Calculated properties

HSE06 on r²SCAN geometries run on amorphous InGaZnO4 of low density (4.75 g/cm³), Zn atom (bonded to 4 O; 3.29 Å from the defect) at an O vacancy (charge +2; the missing O was bonded to 1 In and 3 Zn; nearest metals In at 2.0 Å, Zn at 2.0 Å, Zn at 2.3 Å, Zn at 3.1 Å and Zn at 3.2 Å) (remark: such values missed their lab check; a learned potential made the glass) finished: ⁶⁷Zn quadrupole coupling C_Q (eQV_zz/h) = -23.6 MHz